First-principles data

ZrTiSe4 (P2/m) was studied in r2SCAN+rVV10, where its heat of formation equals -1.42 eV per atom.

Within r2SCAN meta-GGA, In3TiSn2N2 (P3m1) is found to have a heat of formation of -0.15 eV per atom.

Within SevenNet-0 (machine-learned potential), Nd3Pt2In3 (P-62m) is found to have a heat of formation of -0.87 eV per atom.

Within vdW-DF2, InCr4NiSe8 (F-43m) (remark: doubtful: the cell isn't fully relaxed) is found to have a heat of formation of -0.48 eV per atom.